DFT results

compound  theory  remark  calculated optical gap E_opt from Tauc extrapolation [eV]  refractive index at 633 nm
amorphous La0.55Ti0.3Zr0.1Si0.05O1.725  r2SCAN with HSE06's shift  a learned potential made the glass  4.64  2.098
amorphous Ta74Si15Zr11 oxide  r2SCAN with HSE06's shift  a learned potential made the glass  4.75  2.018
amorphous Ta0.53La0.21Si0.18Ti0.08O2.16  r2SCAN with HSE06's shift  a learned potential made the glass  4.64  1.989
amorphous Ta0.52Ga0.25Pb0.23O1.905  r2SCAN with HSE06's shift  a learned potential made the glass  4.37  2.057